Computed values

| crystal | system | theory | mean distance to the nearest neighbour [Å] | height between the outermost atoms [Å] | distance from a replaced site to the nearest atom of the rest of the film [Å] |
|---|---|---|---|---|---|
| Te | film, in (001) orientation,, thickness of about 10 Å, with substitution of the outermost Te by S | DFT-PBE | 2.585 | 5.170 | 2.585 |